Simulation summary

According to rev-vdW-DF2//r2SCAN+rVV10, Ti(OiPr)4 adsorbed on bare MgO(100) (associative (non-dissociative) adsorption at 0.57 nm⁻²) (remark: not checked against measurements) has an energy of adsorption, negative when adsorption is favorable of -1.97 eV.
At the HSE06-D3//r2SCAN+rVV10 level, C6H5NH2 adsorbed on clean GaSb(110) (associative (non-dissociative) adsorption at 0.63 nm⁻²) (remark: the same calculation in r2SCAN+rVV10 missed its lab check) shows an energy of adsorption, negative when adsorption is favorable of -1.36 eV.
According to optB88-vdW//rev-vdW-DF2, SiI3CH3(ads) on Mo5Si3(110) with Si termination (remark: the same calculation in rev-vdW-DF2 missed its lab check) has an Ead (negative = bound) of -0.92 eV and a formation energy referenced to gas-phase CH4, SiH4, HI and H2 of -2.93 eV.
At the rev-vdW-DF2//r2SCAN+rVV10 level, EtOH adsorbed on fluorinated anatase TiO2(001), with 4.7 terminal F per nm² (associative (non-dissociative) adsorption at 0.78 nm⁻²) (remark: not checked against measurements; the real surface's reconstruction is left out) shows an energy of adsorption, negative when adsorption is favorable of -1.11 eV.
At the RPBE//rev-vdW-DF2 level, O2/Ru(10-15) with 1.8 EtCp nm⁻² preadsorbed (in-plane cell area 1.69 nm²) (remark: the same calculation in rev-vdW-DF2 missed its lab check on clean surfaces; an adsorbed state may be short-lived; it may split as it lands) shows an Ead (negative = bound) of -1.38 eV.
At the rev-vdW-DF2 level, Mo(CO)6 on an otherwise clean Pd(111) surface (associative (non-dissociative) adsorption at 0.95 nm⁻²) (remark: the same calculation in r2SCAN+rVV10 missed its lab check; at best metastable, as a reacted form is lower in r2SCAN+rVV10) shows an energy of adsorption, negative when adsorption is favorable of -2.25 eV.
According to optB88-vdW//rev-vdW-DF2, HCl adsorbed on the Al/Ru-terminated RuAl(110) surface (remark: the same calculation in rev-vdW-DF2 missed its lab check) has an Ead (negative = bound) of -0.42 eV.
At the rev-vdW-DF2 level, NH2 adsorbed on bare ZrN(100) (coverage 0.73 per nm², intact) (remark: the same calculation in r2SCAN+rVV10 missed its lab check; the program warned about an electronic state) shows an energy of adsorption, negative when adsorption is favorable of -3.51 eV.
According to r2SCAN+rVV10//rev-vdW-DF2, fluorine adatom on Si-terminated Mo3Si(110) bearing 17.7 preadsorbed fluorine atoms per square nanometre (in-plane cell area 1.35 nm²) (remark: the same calculation in rev-vdW-DF2 missed its lab check on clean surfaces; the surface itself rearranges; the layer rearranges into a higher form than its reference, and a lower one may exist) has an Ead (negative = bound) of -3.76 eV and an adsorption energy relative to that on the clean surface (positive = destabilized) of 1.16 eV.
According to optB88-vdW//rev-vdW-DF2, AlH(CH3)2 adsorbed on the Br-precovered (8.6 nm⁻²), Al/Sc-terminated Al3Sc(111) surface (in-plane cell area 1.16 nm²) (remark: the same calculation in rev-vdW-DF2 missed its lab check on clean surfaces) has an Ead (negative = bound) of -0.88 eV.
According to vdW-DF2, RuCp2/Rh(111) (clean surface) (associative (non-dissociative) adsorption at 1.01 nm⁻²) (remark: the same calculation in r2SCAN+rVV10 missed its lab check; partly dissociated, with a bond stretched by over 18%; at best metastable, as a reacted form is lower in r2SCAN+rVV10) has an energy of adsorption, negative when adsorption is favorable of -0.75 eV.
At the HSE06-D3//r2SCAN+rVV10 level, adsorbed SiH3(NiPr2) on Si(111):Cl with every surface Si site bearing one Cl (associative (non-dissociative) adsorption at 0.87 nm⁻²) (remark: not checked against measurements; the gap nearly closes, so it's sensitive to the cell and method) shows an energy of adsorption, negative when adsorption is favorable of -0.46 eV.
According to rev-vdW-DF2, atomic I adsorbed on Si-terminated TaSi2(10-12) precovered with 7.9 Si per nm² (1.53 nm² cell) (remark: this method missed its lab check on clean surfaces; the surface itself rearranges) has an Ead (negative = bound) of -2.45 eV and an adsorption energy relative to that on the clean surface (positive = destabilized) of 0.33 eV.
According to rev-vdW-DF2//r2SCAN+rVV10, SiH2Cl2 adsorbed on fluorinated α-Al2O3(1-102), with 8.2 terminal F and 8.2 bridging F per nm² (coverage 0.82 per nm², intact) (remark: not checked against measurements; the surface is metastable, as it has a lower form) has an energy of adsorption, negative when adsorption is favorable of -0.25 eV.
According to RPBE//rev-vdW-DF2, Al(CH3)3 adsorbate on D0₂₃-type ZrAl3(110), Al termination (remark: the same calculation in rev-vdW-DF2 missed its lab check; some starts fell apart, so it may be short-lived) has an Ead (negative = bound) of -0.35 eV and a formation energy E_f with respect to solid aluminum and gaseous CH4 and H2 of 1.75 eV.
At the rev-vdW-DF2 level, Al(CH3CH(CH2)CH3)2(iPr-amd) adsorbed on Al-terminated Ni2Al3(10-11) (iPr-amd: N,N'-diisopropylacetamidinate) (remark: this method missed its lab check; some starts fell apart, so it may be short-lived) shows an Ead (negative = bound) of -1.64 eV and a ΔEf [Al(s), CH4(g), NH3(g), H2(g) reference] of 8.86 eV.
According to r2SCAN+rVV10, SiH3(NMe2) adsorbed on 4H-SiC(000-1), with one H on each top C atom (associative (non-dissociative) adsorption at 1.02 nm⁻²) (remark: not checked against measurements) has an energy of adsorption, negative when adsorption is favorable of -0.39 eV.
At the RPBE-D3//r2SCAN+rVV10 level, pyridine adsorbed on diamond(111), with one H on each top C atom (coverage 1.14 per nm², intact) (remark: not checked against measurements) shows an energy of adsorption, negative when adsorption is favorable of -0.38 eV.
At the rev-vdW-DF2 level, RhCl(CO)2 adsorbed on the Cl-precovered (5.9 nm⁻²), Al/Rh-terminated RhAl(110) surface (in-plane cell area 1.01 nm²) (remark: this method missed its lab check on clean surfaces; an adsorbed state may be short-lived) shows an Ead (negative = bound) of -2.11 eV.
According to ωB97M-V//r2SCAN+rVV10, SiF4 adsorbed on the clean m-HfO2(001) surface (associative (non-dissociative) adsorption at 0.95 nm⁻²) (remark: not checked against measurements; the surface is metastable, as it has a lower form; at best metastable, as a reacted form is lower in r2SCAN+rVV10; a bond of the surface opens) has an energy of adsorption, negative when adsorption is favorable of -2.60 eV.
According to RPBE//rev-vdW-DF2, I atom on Al-terminated θ-CuAl2 (001) in the presence of 19.2 adsorbed H per nm² (in-plane cell area 1.46 nm²) (remark: the same calculation in rev-vdW-DF2 missed its lab check on clean surfaces; the layer rearranges into a higher form than its reference, and a lower one may exist) has an Ead (negative = bound) of -1.84 eV and an adsorption energy relative to that on the clean surface (positive = destabilized) of 0.55 eV.
According to r2SCAN+rVV10, SiH2(NHtBu)2 adsorbed on a free monolayer of WSe2 (coverage 0.66 per nm², intact) (remark: not checked against measurements) has an energy of adsorption, negative when adsorption is favorable of -0.65 eV.
At the optB88-vdW//rev-vdW-DF2 level, Al(CH3)2(iPr-amd) adsorbed on Al-terminated NiAl(100) (iPr-amd: N,N'-diisopropylacetamidinate) (remark: the same calculation in rev-vdW-DF2 missed its lab check; some starts fell apart, so it may be short-lived) shows an Ead (negative = bound) of -2.34 eV and a ΔEf [Al(s), CH4(g), NH3(g), H2(g) reference] of 4.02 eV.
According to r2SCAN+rVV10, RuCp2 adsorbed on bare θ-TaN(0001), ending in Ta (associative (non-dissociative) adsorption at 1.12 nm⁻²) (remark: this method missed its lab check; the program warned about an electronic state; partly dissociated, with a bond stretched by over 18%; the surface is metastable, as it has a lower form) has an energy of adsorption, negative when adsorption is favorable of -5.76 eV.